We ran r2SCAN+D3(BJ)-ATM on Cs2ThCl6 (Fm-3m, cubic) and found that its computed largest energy gap near the Fermi level is 5.414 eV and its computed E_gap (HOMO-LUMO) is 5.414 eV.